wurtzite GaN [P63mc], W_i center, charge +3, spin 1/2, about Cs symmetry, nucleus: Ga with 4 N at 1.91 to 2.02 Å, 2.91 Å from the atom with the most spin | r2SCAN on HSE06 geometries | nuclear quadrupole coupling constant (NQCC) of gallium-69 24.9 MHz | net spin within the atom's Voronoi cell 0.006 electrons